sodium iron carbonophosphate (Na3Fe(CO3)(PO4)) [P2_1/m], (010) face, terminated by half a plane of Na over O by r²SCAN+U → surface energy per unit area 0.47 J/m²
ErAu [Pm-3m], (100) surface, ending in half a plane of Au over Er by DFT (r2SCAN) → surface energy per unit area 1.30 J/m²
ruthenium dinitride (RuN2) [Pnnm], (010) face, terminated by N over Ru by DFT (r2SCAN) → surface energy per unit area 1.60 J/m²
potassium dimolybdate (K2Mo2O7) [P-1], (100) face, terminated by O over O and O by DFT (r2SCAN) → surface energy per unit area 0.32 J/m²
NaNbS2 [P63/mmc], (10-10) surface, ending in S over NaNb by DFT (r2SCAN) → surface energy per unit area 1.34 J/m²
Ga2 Se4 Te1 (101) [I4/m], terminated by Se over Ga by r²SCAN+rVV10 → surface energy per unit area 0.48 J/m²
C6 Co1 Cs2 N6 Rb1 (001) [P2_1/c], terminated by half a plane of Cs2N2 over C by DFT (r2SCAN) → surface energy per unit area 0.19 J/m²
TlAgO2 [R-3m], (10-11) surface, ending in half a plane of Ag over O by DFT (r2SCAN) → surface energy per unit area 0.94 J/m²
S1 Sn3 Te2 (001) [Immm], terminated by Te over Sn by r²SCAN+rVV10 → surface energy per unit area 0.44 J/m²
cerium nitride (CeN) [Fm-3m], (111) face, terminated by half a plane of Ce over N by DFT (r2SCAN) → surface energy per unit area 1.65 J/m²
B3 Ru2 (10-10) [P6_3/mmc], terminated by B3 Ru2 over B3 Ru2 by DFT (r2SCAN) → surface energy per unit area 2.67 J/m²
Pt3Al [Pm-3m], (110) surface, ending in half a plane of PtAl over 2 Pt by DFT (r2SCAN) → surface energy per unit area 2.00 J/m²
Ca1 Cu1 F4 (100) [I4/mcm], terminated by 2 F over CaCu by DFT (r2SCAN) → surface energy per unit area 0.63 J/m²
Cu6 S4 Tl1 (105) [I4/mmm], terminated by Cu over Cu, Cu and S by DFT (r2SCAN) → surface energy per unit area 0.25 J/m²
ordered HgTe0.25Se0.5S0.25 (101) [I-42m], terminated by half a plane of Te over Hg by r²SCAN+rVV10 → surface energy per unit area 0.37 J/m²
Ba1 Bi2 O6 (111) [Fddd], terminated by O over Ba by DFT (r2SCAN) → surface energy per unit area 0.72 J/m²